First-principles data

Formula  Symmetry  Case  Method  Remark  Energy of substitution [eV]
Ag3CuIn4Te8  P-4, #81  Cd_{In} center (site 2 of 3), 1 out of 8  AM05  doubtful: it includes the strain energy of another functional's geometry  0.26
CaZnIn  Pnma, #62  Si_{In} center, 1 out of 8  r2SCAN+D3(BJ)  -  0.19
four-layer hexagonal BaRuO3  -  Cs_{Ba} center (site 1 of 2), 1 out of 8  GGA-PBEsol  doubtful: two programs disagree under PBEsol  3.30
CaF2-type NiSi2  -  W_{Ni} center, 1 out of 16  rMS-RPBEl  doubtful: it includes the strain energy of another functional's geometry  1.72
Zr3CoSi3  C2/m, #12  Hf_{Zr} center (7-fold site), 1 out of 18  r²SCAN  -  0.26
GaAl3B2As6  P3m1  Te substituting for As (site 6 of 6), 1 in 18  SCAN+rVV10  doubtful: it includes the strain energy of another functional's geometry  1.74
Sc4BiTe2Se  P2/m  I substituting for Se, 1 in 4  r²SCAN  -  2.07
Sr2Pd3ZnSi4  C222, #21  Pb_{Si} center (site 3 of 3), 1 out of 12  MACE-MPA-0 (machine-learned potential)  -  0.29